First-principles data

Task: estimate the DFT (r2SCAN) result for a Ni substitutional on Co (site 6 of 7) in Rh-Co compound RhCo in P3m1 (with 14.3% nickel).
Answer: cell parameter a 2.631 Å, c-axis length 29.18 Å, average bond length at the dopant site (12 nearest neighbors) 2.551 Å and relative change in volume per atom 0.055 %

Q: What does DFT (PBEsol) give for a Co substitutional on Fe in Zr-Fe compound Zr₃Fe in P4/mmm (1/8 substitution)?
A: The cell parameter a is 3.192 Å, the c-axis length is 7.332 Å, the average bond length at the dopant site (8 nearest neighbors) is 2.735 Å and the relative change in volume per atom is 0.117 %.

Task: estimate the DFT (r2SCAN) result for In2AlAs3 in C2.
Answer: cell parameter a 13.32 Å, length of lattice vector b 5.957 Å, c-axis length 8.427 Å and ∠(a, c) of the conventional cell 108.5 °

Task: estimate the DFT (r2SCAN) result for a Fe substitutional on vanadium in rhombohedral V₂O₃ (1/16 substitution).
Answer: cell parameter a 4.980 Å, c-axis length 13.94 Å, average bond length at the dopant site (6 nearest neighbors) 2.082 Å and relative change in volume per atom -0.263 %